| Crystal | Symmetry | System | Method | Remark | Result |
|---|---|---|---|---|---|
| K13Fe17O32 | I-4 | - | r²SCAN+U | - | mass density 3.32 g/cm^3; energy above the convex hull of competing phases 46 meV per atom |
| Bi2CuInO6 | C2/m | - | r²SCAN+rVV10 | - | mass density 8.33 g/cm^3; energy above the convex hull of competing phases 80 meV per atom; cohesive energy per atom 4.16 eV atom⁻¹ |
| Sn2O4Se | P2 | - | r²SCAN+rVV10 | - | mass density 5.89 g/cm^3; energy above the convex hull of competing phases 96 meV per atom; cohesive energy per atom 4.58 eV atom⁻¹ |
| Cu4FeTiO6 | Cm | - | r²SCAN+U | - | mean atomic volume 11.5 A^3/atom |
| Ni3V2O6 | C2/m | - | DFT-r2SCAN | - | site magnetic moment (max.) 1.59 μ_B; magnetisation μ_0M 0.00 T; energy by which FM order is favored over the best competing order -27 meV per magnetic atom |
| Er4Mn3Ni13B4 | Amm2 | - | DFT-r2SCAN | - | E_form -0.44 eV atom⁻¹ |
| LiLu(NO3)3Cl | P1 | - | DFT-HSE06 | - | mean atomic volume 16.5 A^3/atom |
| Ca3Ru4Ge4 | I-43m | - | r²SCAN+DMFT at 600 K with a fixed double counting, paramagnetic | - | paramagnetic DMFT band gap 0.0 eV; DFT+DMFT mass enhancement factor 1.09; γ per formula unit (DMFT) 7.4 mJ/(mol K²); largest equal-time local moment along one axis in DMFT 1.43 μ_B; largest long-lived local moment along one axis in paramagnetic DMFT 0.07 μ_B |
| Zn4SnO5 | Pca21 | - | r²SCAN+rVV10 | - | E_form -1.61 eV atom⁻¹ |
| HfZr3Re6Zn2 | P3m1 | - | r²SCAN, at 300 K with vibrations | - | V(300 K) from r2SCAN with phonon contributions 17.04 A^3/atom |
| Be2GeON2 | C2 | - | DFT-r2SCAN | - | mass density 4.38 g/cm^3; energy above the convex hull of competing phases 69 meV per atom; cohesive energy per atom 5.42 eV atom⁻¹ |
| AlSi3C3N | R3m | (01-15) surface | DFT-r2SCAN | may be polar | surface energy γ 3.44 J m⁻² |